Calculated properties

[PET-OMAD-S+D3(BJ) (machine-learned potential)] Bi7AsS12 (Pm) (remark: doubtful: the cell and its end members may not have kept one structure): energy of mixing from As2S3 and Bi2S3 in the Pnma structure = 13.18 meV/atom
[PET-OMAD-S+D3(BJ) (machine-learned potential)] BiAs3S6 (Pmc21) (remark: doubtful: the cell and its end members may not have kept one structure): energy of mixing from As2S3 and Bi2S3 in the Pnma structure = 24.62 meV/atom
[PET-OMAD-S+D3(BJ) (machine-learned potential)] BiAsS3 (Pmn21) (remark: doubtful: the cell and its end members may not have kept one structure): energy of mixing from As2S3 and Bi2S3 in the Pnma structure = 47.05 meV/atom